First-principles data

GGA-PBEsol run on SnCd2Se2Te [P3m1], As substituting for Se (next to 3 Cd and 3 Sn), 1 in 8 finished: density of states within about 0.4 eV of the Fermi level = 0.198 states/eV per atom
TPSS run on orthorhombic ordered Ga0.2Al0.8Sb [Imm2], (100) slab, film thickness 8.7 Å finished: electron affinity = 4.03 eV